Simulation summary

Compound, Case, Functional, Remark, Result
aqueous cleavage of the B-O bond of [BF3-OSiH3]⁻ (a cluster model of borosilicate glass) by water (helped by H3PO4), "3 further explicit waters, etchant at 1 mol/L, direct path with no adduct", ωB97M-V/SMD//B3LYP-D4, this method missed its lab check, Gibbs energy of activation at 25 °C taken as the largest increase from the reactants or any preceding minimum 121.3 kJ mol⁻¹; common logarithm of the transition-state theory (TST) rate per bond per second in 1 molar etchant at 25 °C -8.5; Eyring log(k2/M⁻¹ s⁻¹) per bond at 25 °C and infinite dilution -8.5
aqueous hydrolysis of the silicon–nitrogen bond by H2O in silicon nitride modeled as the Si(NH₂)₃-NH₂ cluster, "no further explicit waters, etchant at 1 mol/L, an alternative to the lowest path found, associative path", ωB97M-V/C-PCM//B3LYP-D4, this method missed its lab check; ωB97M-V's Si-N barriers are far below those from measured etch rates, Gibbs energy of activation at 25 °C taken as the largest increase from the reactants or any preceding minimum 108.7 kJ mol⁻¹
the aqueous cleavage of the Ge-O bond of Ge(OH)3-OGe(OH)3 (a cluster model of GeO2) by H3PO4, "4 further explicit waters, etchant at 1 mol/L, associative path", ωB97M-V/SMD//B3LYP-D4, this method missed its lab check, Gibbs energy of activation at 25 °C taken as the largest increase from the reactants or any preceding minimum 34.2 kJ mol⁻¹; common logarithm of the transition-state theory (TST) rate per bond per second in 1 molar etchant at 25 °C 6.8; Eyring log(k2/M⁻¹ s⁻¹) per bond at 25 °C and infinite dilution 6.8
hydrolysis of the Si–H bond of SiH(OH)₂-H in water, "3 further explicit waters, in pure water, associative path", ωB97M-V/SMD//B3LYP-D4, this method missed its lab check, Gibbs energy of activation at 25 °C taken as the largest increase from the reactants or any preceding minimum 103.5 kJ mol⁻¹; log10 of the per-bond transition state theory rate in s⁻¹ at 25 °C in pure H2O -5.3
aqueous cleavage of the Si-P bond of SiH2(OH)-PH2 (a cluster model of phosphorus-doped silicon) by acid hydrolysis with H3O⁺, "3 further explicit waters, etchant at 1 mol/L, direct path with no adduct", DLPNO-CCSD(T)/CBS//B3LYP-D4 plus ωB97M-V/SMD solvation, "this method missed its lab check; probably too high, as the hydronium must stay beside the bond", Gibbs energy of activation at 25 °C taken as the largest increase from the reactants or any preceding minimum 79.4 kJ mol⁻¹; common logarithm of the transition-state theory (TST) rate per bond per second in 1 molar etchant at 25 °C -1.1
the aqueous cleavage of the Nb-N bond of NbO(OH)2-NHNbO(OH)2 (a cluster model of the oxidised surface of a nitride of Nb) by HF, "3 further explicit waters, etchant at 1 mol/L, a path on which the metal first binds the new group", ωB97M-V/C-PCM//B3LYP-D4, "this method missed its lab check; the metal has fewer neighbors than in many solids, so may react far more easily than its film; the metal may hold too few waters; ωB97M-V's barriers on metals are below measured ones; forms with a further bridge, which can be much lower, were left out", Gibbs energy of activation at 25 °C taken as the largest increase from the reactants or any preceding minimum 26.4 kJ mol⁻¹; common logarithm of the transition-state theory (TST) rate per bond per second in 1 molar etchant at 25 °C 8.2
GeH(GeH₃)₂-GeH₃ germanium cluster model with its Ge-Ge bond oxidized by peroxyacetic acid and HF in aqueous solution, "3 further explicit waters, etchant at 1 mol/L, its parts already together, one-step oxidation", r²SCAN-D4/SMD//B3LYP-D4, "this method missed its lab check; another saddle is lower in this method; B3LYP-D4 and ωB97M-V disagree, so the saddle may be misplaced; ωB97M-V's barriers for Ge and SiGe are far above those from measured etch rates", "Gibbs energy of activation at 25 °C taken as the largest increase from the reactants or any preceding minimum 95.1 kJ mol⁻¹; log10 k (Eyring, per bond, k in s⁻¹, 25 °C, 1 M preassociated etchant) -3.9"
the aqueous oxidation of the Ge-H bond of Ge(SiH3)(OH)2-H (a cluster model of SiGe) by H2O2, "3 further explicit waters, etchant at 1 mol/L, multistep oxidation", PBE0-D3(BJ)/SMD//B3LYP-D4, this method missed its lab check; ωB97M-V's barriers for Ge and SiGe are far above those from measured etch rates, Gibbs energy of activation at 25 °C taken as the largest increase from the reactants or any preceding minimum 133.5 kJ mol⁻¹; common logarithm of the transition-state theory (TST) rate per bond per second in 1 molar etchant at 25 °C -10.6
aqueous-phase scission of the silicon–oxygen bond in SiF₃-OSiH₃ (a molecular model for SiO₂) by H₃PO₄, "2 further explicit waters, etchant at 1 mol/L, associative path", PBE0-D3(BJ)/SMD//B3LYP-D4, this method missed its lab check, Gibbs energy of activation at 25 °C taken as the largest increase from the reactants or any preceding minimum 53.8 kJ mol⁻¹; common logarithm of the transition-state theory (TST) rate per bond per second in 1 molar etchant at 25 °C 3.4
"germanium–germanium bond cleavage of GeH(OH)₂–GeH₃ by acid hydrolysis with H₃O⁺ in water, modelling germanium", "3 further explicit waters, etchant at 1 mol/L, direct path with no adduct", PBE0-D3(BJ)/SMD//B3LYP-D4, "this method missed its lab check; probably too high, as the hydronium must stay beside the bond; ωB97M-V's barriers for Ge and SiGe are far above those from measured etch rates", Gibbs energy of activation at 25 °C taken as the largest increase from the reactants or any preceding minimum 187.5 kJ mol⁻¹; common logarithm of the transition-state theory (TST) rate per bond per second in 1 molar etchant at 25 °C -20.1
aqueous-phase scission of the gallium–oxygen bond in GaF₂(H₂O)-OGa(OH)₂(H₂O) (a molecular model for Ga₂O₃) by H₃PO₄, "3 further explicit waters, etchant at 1 mol/L, a path on which the metal first binds the new group", LC-ωPBE-D3(BJ)/SMD//B3LYP-D4, "this method missed its lab check; the metal has fewer neighbors than in many solids, so may react far more easily than its film; the metal may hold too few waters; ωB97M-V's barriers on metals are below measured ones; forms with a further bridge, which can be much lower, were left out", Gibbs energy of activation at 25 °C taken as the largest increase from the reactants or any preceding minimum 32.5 kJ mol⁻¹; common logarithm of the transition-state theory (TST) rate per bond per second in 1 molar etchant at 25 °C 7.1
aqueous cleavage of the Si-O bond of the silicon oxynitride cluster model Si(NH₂)(OH)₂-OSiH₃ by HF with HCl, "3 further explicit waters, etchant at 1 mol/L, its parts already together, associative path", LC-ωPBE-D3(BJ)/SMD//B3LYP-D4, "this method missed its lab check; probably overstates the barrier, as another protonated group would leave first", "Gibbs energy of activation at 25 °C taken as the largest increase from the reactants or any preceding minimum 42.8 kJ mol⁻¹; log10 k (Eyring, per bond, k in s⁻¹, 25 °C, 1 M preassociated etchant) 5.3"